We ran PET-OMat-S (machine-learned potential) on C15 RbBi2 ((001) biaxial strain, ε = -1%) and found that its V/N is 38 A^3/atom.